r2SCAN ΔSCF predicts that S on O's site next to a vacancy of Si in α-quartz SiO2 (P3221) (charge +2, atom: O with 3 Si at 1.77 to 1.82 Å, 1.8 Å from the defect) (remark: such values missed their lab check; an unsure alignment) has an O 1s binding energy shift with respect to the pristine bulk of 3.46 eV and an initial-state contribution to the O 1s core-level shift relative to the perfect crystal of 3.84 eV.
PBEsol ΔSCF on HSE06 geometries predicts that an O atom (bonded to 2 Si at 1.60 to 1.65 Å with an angle of 129°; 3.4 Å from the defect's centre; 1.4 Å into the amorphous SiO2 from the interface) at a Si dangling bond (backed by three Si, a model of the Pb1 centre) (charge -1; 0.4 Å into the Si from the interface) in a stack of SiO₂/Si(001) (remark: atoms' shifts narrowly missed their lab check; one small model of the interface) has a ΔBE (O 1s, same atom, with defect minus without) of -0.72 eV, an initial-state contribution to the O 1s core-level shift relative to the same atom without the defect of -0.66 eV and a screening part of the defect-induced O 1s core-level shift (same atom, with vs. without the defect) of -0.06 eV.
HSE06 ΔSCF predicts that an O atom (bonded to 2 Si at 1.65 to 1.66 Å with an angle of 140°; 1.7 Å from the defect's centre; at the Si/SiO2 interface at the channel's lower face) at a Si dangling bond (backed by two Si and one O) (charge 0; spin moment 1 μB; 0.4 Å into the Si from the Si/SiO2 interface at the channel's lower face) in a stack of La-doped HfO2/SiO2 on Si(001) (remark: atoms' shifts narrowly missed their lab check; one small model of the interface; the mean of any spin-split line) has a ΔBE (O 1s, same atom, with defect minus without) of -0.08 eV.
r2SCAN ΔSCF gives substitutional titanium on the indium site (Ti_{In}) in cubic diindium trioxide (charge +1, on the In site with 6 O at 2.13 to 2.23 Å, atom: O with 1 Ti at 1.97 Å and 3 In at 2.22 to 2.32 Å, 2.0 Å from the defect) (remark: such values missed their lab check) an O 1s binding energy shift with respect to the pristine bulk of 0.41 eV, an initial-state contribution to the O 1s core-level shift relative to the perfect crystal of 0.55 eV and a final-state relaxation contribution to the O 1s BE shift from the perfect-lattice value of -0.14 eV.
LAK ΔSCF on r2SCAN geometries predicts that an O atom (neighbours Ga at 1.83 Å (which has 4 O), Zn at 1.93 Å (4 O), Zn at 1.94 Å (4 O); 2.43 Å from the defect) at interstitial H (charge -1; as H on metal; nearest metals Ga at 1.6 Å, In at 2.5 Å, In at 2.5 Å, Zn at 2.6 Å and Ga at 2.6 Å) in reduced-density amorphous InGaZnO₄ (ρ = 5.53 g cm⁻³) (remark: not checked against measurements; a learned potential made the glass; usually not the lowest form at this charge; without the cell's charged background, about 0.2 eV higher per unit of positive charge) has a ΔBE(O 1s) relative to the O mean in the defect-free film of -0.64 eV.
r2SCAN ΔSCF on HSE06 geometries gives an O atom (bonded to 1 H at 0.96 Å and 2 Hf at 2.09 to 2.11 Å; bonded to the added H; 0.3 Å into the monoclinic HfO2 from the interface) at interstitial H (charge +1; 0.4 Å into the amorphous SiO2 from the interface) in a stack of monoclinic HfO₂(001)/amorphous SiO₂ stack (remark: atoms' shifts narrowly missed their lab check; one small model of the interface) a ΔBE (O 1s, same atom, with defect minus without) of 2.84 eV.
r2SCAN ΔSCF gives an O atom (neighbours Ga at 1.84 Å (which has 5 O), Ga at 1.89 Å (5 O), In at 2.13 Å (6 O); 2.68 Å from the defect) at an O vacancy holding two H (charge 0; as two H on metals; the missing O was bonded to 1 Ga and 3 Zn; nearest metals Zn at 1.7 Å, Zn at 1.9 Å, Zn at 1.9 Å, Ga at 2.4 Å and In at 3.5 Å) in amorphous In-Ga-Zn oxide (In:Ga:Zn = 1:2:1) (remark: not checked against measurements; a learned potential made the glass; includes a lasting rearrangement of the glass) a ΔBE(O 1s) relative to the O mean in the defect-free film of -0.77 eV.
HSE06 ΔSCF on r2SCAN geometries gives a vacancy–fluorine defect pair (V_{Hf}–F_{O}) in monoclinic hafnium(IV) oxide (charge -3, on the O site with 3 Hf at 2.04 to 2.14 Å, atom: O with 2 Hf at 1.92 to 1.98 Å, 2.2 Å from the defect) (remark: such values missed their lab check) an O 1s XPS chemical shift vs. the equivalent site in the defect-free crystal of -1.61 eV and a ΔE_B(O 1s) relative to the perfect-crystal O site average of -1.87 eV.